DFT results

At the DD-r²SCAN level, a Ru substitutional on Zn in ZnO (zinc monoxide) (net spin 0 μB at charge +2 and 1 μB at charge +1, in a metastable form at charge +1) (remark: a lower electronic state was found; the carrier changes its orbital on the way; such barriers missed their lab check, and real ones can be far lower) shows a Marcus electron-capture barrier, q = +2 of 0.00 eV, a classical h⁺ capture barrier (CCD curve crossing, q_initial = +1) of 0.15 eV and a Marcus barrier height for hole trapping at the defect with charge +1 of 0.13 eV.
According to ωB97M-V/C-PCM//B3LYP-D4, Si–N bond scission by aqueous HF/H3PO4 in the SiN_x model cluster Si(NHSiH3)(NH2)2-NH2 (3 further explicit waters, etchant at 1 mol/L, its parts already together, associative path) (remark: this method missed its lab check; the change with temperature is unreliable; ωB97M-V's Si-N barriers are far below those from measured etch rates) has a log₁₀(k_TST/s⁻¹) per bond (80 °C, [preassociated etchant] = 1 M) of 0.5 and a log₁₀(k_TST/s⁻¹) per bond (160 °C, [preassociated etchant] = 1 M) of 2.6.
According to r²SCAN, an O atom (bonded to 2 Ga and 2 Zn; 3.89 Å from the defect) at an O vacancy holding one H (charge +1; as H on metal; the missing O was bonded to 2 In and 2 Ga; nearest metals Ga at 1.9 Å, Ga at 2.4 Å, In at 2.4 Å, In at 2.8 Å and In at 3.4 Å) in amorphous indium gallium zinc oxide with an atomic ratio of In:Ga:Zn = 2:3:1 (remark: not checked against measurements; a learned potential made the glass; without the cell's charged background, about 0.2 eV higher per unit of positive charge; with the core hole its sign may differ) has an initial-state ΔBE(O 1s) vs. the O mean in the defect-free film of 0.58 eV and an initial-state O 1s core-level binding energy shift relative to the same atom in the defect-free structure of -0.06 eV.
At the DD-PBE0 + transition-state theory with r²SCAN prefactors level, H at an interstitial site of a-InGaSnZnO (In:Ga:Sn:Zn = 2:1:1:2) (145-atom sample no. 3) (remark: a learned potential made the glass; the activation energy is too high, to judge by measurements on In-Ga-Zn oxides) shows a log10 defect diffusivity (cm²/s), 100 °C, E_F at conduction band minimum, trapping at q = -1 of -15.0, a log10 defect diffusivity (cm²/s), 200 °C, E_F at conduction band minimum, trapping at q = -1 of -12.1, a log10 defect diffusivity (cm²/s), 300 °C, E_F at conduction band minimum, trapping at q = -1 of -10.3 and a log10 defect diffusivity (cm²/s), 400 °C, E_F at conduction band minimum, trapping at q = -1 of -9.0.
At the RPBE//rev-vdW-DF2 level, the decomposition of adsorbed Ir(acac)3 to adsorbed Ir(acac)2 and adsorbed acetylacetonate on the iridium (111) surface precovered with 15.5 zinc atoms per square nanometer (1.61 nm² cell, acac: acetylacetonate) (remark: the clean surface was searched harder than the layer; it binds differently on the clean surface; the clean surface's value is doubtful) shows a change in apparent activation energy relative to the clean surface, both measured from the gas phase of 0.96 eV.
At the r²SCAN+rVV10 with HSE06 band edges level, a Cr substitutional on Ge in Ge4SeS3 [P-1, No. 2] (an ordered alloy, on the 2i site with 2 S + 1 Se neighbours at a mean 2.48 Å) (remark: this method missed its lab check on levels) shows a ZPL energy for hole capture by the -1 charge state of 1.25 eV, a structural relaxation energy after a defect of charge -1 captures a hole of 0.28 eV, an avg. phonon energy (h⁺ capture at q = -1) of 24 meV, a Huang–Rhys factor (lower bound) for hole capture in the -1 charge state of 11.8, a classical nonradiative hole-trapping barrier (defect charge -1 before capture) of 0.84 eV and a photoluminescence linewidth at room temperature for recombination of a valence-band hole with the defect in charge state -1 of 0.29 eV.
At the r²SCAN molecular dynamics level, the recoil ejection of Si2Br5 from the surface of bare p(2×2) buckled-dimer (100) surface of silicon modified by adding 13.5 bromine atoms per square nanometer (kick along the outward normal to the group Si2Br5 as a whole, which has 1 Si-Si bond to the surface and whose Si lies 3.48 Å below the highest atom, 1.18 nm² cell at 0 K, one trajectory after a recoil of 1.925 eV) (remark: may be off, as the trajectory didn't conserve energy well) shows a magnetisation integrated within the Si2Br5 group's atomic spheres at t = 59.45 fs of 0.00 Bohr magnetons, a magnetisation integrated within the Si2Br5 group's atomic spheres at t = 138.94 fs of 0.00 Bohr magnetons, a magnetisation integrated within the Si2Br5 group's atomic spheres at t = 365.5 fs of 0.48 Bohr magnetons, a magnetisation integrated within the Si2Br5 group's atomic spheres at t = 683.47 fs of 0.50 Bohr magnetons, a magnetisation integrated within the Si2Br5 group's atomic spheres at t = 961.7 fs of 0.48 Bohr magnetons and a magnetisation integrated within the Si2Br5 group's atomic spheres at t = 1231.97 fs of 0.49 Bohr magnetons.
According to r²SCAN+rVV10, polar orthorhombic (Pca21) HfO2 with Mg on 3.12% of the cation sites and Mo on 3.12% of the cation sites (stress-free, one quasi-random Hf30MgMoO64 cell, lowest unconstrained path found for polarization reversal in 32 formula units) has a volume per cation at the transition state of 33.18 Å3 and a computed band gap (at the transition state) of 2.54 eV.